Calculated properties

Crystal & Symmetry & Case & measured & Theory & Result \\
\hline
cubic AlSb & - & - & smallest direct gap = 2.3 eV (zincblende, 0 K, at zone centre) & RPBE & calculated E$_g$^dir 1.183 eV \\
rhombohedral Si$_3$C & No. 166 & P$_{C}$, 1 out of 8 & - & DFT (r2SCAN) & N(E) within ~0.4 eV of E$_F$ 0.154 states/eV per atom \\